4H-silicon carbide [P6_3mc], W at an interstitial site, 4H polytype, charge +4, atom: C with 1 W at 1.87 Å and 3 Si at 1.89 to 2.06 Å, 1.9 Å from the defect | HSE06 ΔSCF on r2SCAN geometries (remark: such values missed their lab check) | C 1s BE shift referenced to the same crystallographic site in the pristine host: 2.93 eV | C 1s core-level binding energy shift relative to the average over C sites in the perfect crystal: 2.90 eV
the gas-phase protolysis InCl2I + HI → InClI2 + HCl | PW6B95-D3(BJ)//ωB97X-D3(BJ) | ΔH_rxn at 298 K: -31.3 kJ mol⁻¹